Simulation summary

At the PBEsol at r2SCAN's lattice level, a complex of a F dopant on an O site and a H interstitial (F_{O}–Hᵢ) in bromellite (beryllium oxide) (charge state -2, Cs symmetry) shows a mean H–Be distance over 2 neighbors of the defect H atom in a 104-site cell with one k-point of 1.418 Å and a minimum F-Be bond distance at the defect in the 104-site cell with one k-point of 1.473 Å.